First-principles data

MGGAC run on FeCo3Al2 (space group P4/mmm), +1% uniaxial strain along [001], other dimensions held finished: DOS within ~0.2 eV of E_F = 0.222 states/eV per atom, near-E_F spin polarization = 31.39 %, maximum spin magnetic moment on a single atom = 3.038 μ_B
r²SCAN run on orthorhombic Ti3Sn, -3% (001) biaxial strain finished: DOS within ~0.2 eV of E_F = 0.847 states/eV per atom, E_strain = 27.26 meV/atom, average in-plane stress (σ_xx + σ_yy)/2 (tensile > 0) = -8.698 GPa
HSE03 run on CaPd2SiP (space group I4mm, #107) finished: DOS within ~0.2 eV of E_F = 0.340 states/eV per atom
GGA-PBEsol run on Zr2Si (dizirconium silicide) (space group P63/mmc, #194) finished: DOS within ~0.2 eV of E_F = 0.395 states/eV per atom, relative energy E_rel (reference: I4/mcm structure) = 172.7 meV/atom
GGA-PBEsol run on WNi2 (space group I4/mmm, #139) finished: DOS within ~0.2 eV of E_F = 0.602 states/eV per atom, average band velocity magnitude at E_F = 1.861 10⁵ m/s
HSE run on Ta3HgN (space group Cmcm, #63) finished: DOS within ~0.2 eV of E_F = 0.334 states/eV per atom
PBEsol+D3(BJ) run on Br (bromine) (space group I4/mmm, #139) finished: DOS within ~0.2 eV of E_F = 0.403 states/eV per atom, average band velocity magnitude at E_F = 13.32 10⁵ m/s, relative energy E_rel (reference: Cmce structure) = 120.6 meV/atom
HSE run on TcPt3O6 (space group Cmmm, #65), -1.5% (010) biaxial strain finished: DOS within ~0.2 eV of E_F = 0.180 states/eV per atom, E_strain = 7.249 meV/atom, average in-plane stress (σ_xx + σ_yy)/2 (tensile > 0) = -6.940 GPa
rVV10 run on Cu4Si (space group I4/m, #87), [110] axis strained uniaxially by -1% finished: DOS within ~0.2 eV of E_F = 0.260 states/eV per atom
HSEsol run on Zr2HfCu3 (space group P4/mmm) (remark: doubtful: the cells may be in different spin or electronic states, so their differences needn't come from the stated change) finished: DOS within ~0.2 eV of E_F = 0.961 states/eV per atom
AM05 run on Hf2Cu2PbSiAs2 (space group P-4m2, #115) finished: DOS within ~0.2 eV of E_F = 0.133 states/eV per atom
HSE run on TaIr (space group Pnma, #62) (remark: doubtful: it relaxed to a cell whose proportions differ from the given one's by over 8%) finished: DOS within ~0.2 eV of E_F = 0.191 states/eV per atom
WC run on CoPt3GeSi3 (space group Pm, #6), -0.8% (010) biaxial strain finished: DOS within ~0.2 eV of E_F = 0.289 states/eV per atom
OFR2 run on ZrNbSi2 (space group P-6m2), at 5 GPa finished: DOS within ~0.2 eV of E_F = 0.469 states/eV per atom, average band velocity magnitude at E_F = 5.474 10⁵ m/s
WC run on WGe2 (tungsten digermanide) (space group I4/mmm, #139) finished: DOS within ~0.2 eV of E_F = 0.293 states/eV per atom, average band velocity magnitude at E_F = 4.633 10⁵ m/s
HSE03 run on Mg3La3Pt2Ag (space group P-62m, #189) finished: DOS within ~0.2 eV of E_F = 0.612 states/eV per atom
HSE run on TiAgCu2 (space group Pmm2, #25) finished: DOS within ~0.2 eV of E_F = 0.419 states/eV per atom
r²SCAN run on Ru3Co2Rh3 (space group Pmm2, #25), +4.5% shear, axes [010] and [001] finished: DOS within ~0.2 eV of E_F = 1.071 states/eV per atom, near-E_F spin polarization = 1.97 %, maximum spin magnetic moment on a single atom = 1.931 μ_B, E_strain = 8.805 meV/atom, shearing stress = 4.699 GPa
HSE run on Zn3PrBi2 (space group P-3m1), +1.2% biaxial strain in the (0001) plane finished: DOS within ~0.2 eV of E_F = 0.329 states/eV per atom, near-E_F spin polarization = 11.15 %, maximum spin magnetic moment on a single atom = 1.944 μ_B
GGA-PBEsol run on Ir2AgCuAl6 (space group P3m1, #156) finished: DOS within ~0.2 eV of E_F = 0.251 states/eV per atom
MS2 run on NbPtCu4 (space group F-43m) finished: DOS within ~0.2 eV of E_F = 0.584 states/eV per atom
r2SCAN+rVV10 run on Co3Ir2Si5 (space group P4/mmm) finished: DOS within ~0.2 eV of E_F = 0.309 states/eV per atom, near-E_F spin polarization = -12.27 %, maximum spin magnetic moment on a single atom = 0.907 μ_B
r²SCAN run on MnFe3PtNi3 (space group Imm2, #44) finished: DOS within ~0.2 eV of E_F = 0.672 states/eV per atom, near-E_F spin polarization = -65.78 %, maximum spin magnetic moment on a single atom = 3.504 μ_B
GGA-PBEsol run on IrCo2Ni2 (space group C2/m) finished: DOS within ~0.2 eV of E_F = 1.346 states/eV per atom, near-E_F spin polarization = -33.99 %, maximum spin magnetic moment on a single atom = 1.588 μ_B
BLYP run on Co2Pt3Ni2 (space group I4mm) finished: DOS within ~0.2 eV of E_F = 1.147 states/eV per atom, near-E_F spin polarization = -58.13 %, maximum spin magnetic moment on a single atom = 1.839 μ_B
HSE run on MoN (space group P63/mmc), +2.4% uniaxial strain along [1-100], other dimensions held finished: DOS within ~0.2 eV of E_F = 0.290 states/eV per atom, E_strain = 11.78 meV/atom, uniaxial normal stress (compression negative) = 15.62 GPa
HSE run on Y6NiGe2 (space group P-62m, #189), +2% (10-10) biaxial strain finished: DOS within ~0.2 eV of E_F = 0.907 states/eV per atom
r2SCAN+rVV10 run on Ti2Nb3Cu5 (space group P4/mmm, #123) finished: DOS within ~0.2 eV of E_F = 0.925 states/eV per atom
r²SCAN run on Mo2Re2FeCoGa2 (space group P-4m2, #115) finished: DOS within ~0.2 eV of E_F = 0.795 states/eV per atom, near-E_F spin polarization = -7.42 %, maximum spin magnetic moment on a single atom = 2.538 μ_B
optB88-vdW run on Cu5Ni3 (space group Cmmm, #65) finished: DOS within ~0.2 eV of E_F = 0.887 states/eV per atom
HISS run on Ba2PtHgN (space group P4/mmm, #123) finished: DOS within ~0.2 eV of E_F = 0.555 states/eV per atom
OFR2 run on Li2RuO3 (lithium ruthenate) (space group Immm, #71) finished: DOS within ~0.2 eV of E_F = 0.383 states/eV per atom, near-E_F spin polarization = -18.60 %, maximum spin magnetic moment on a single atom = 1.275 μ_B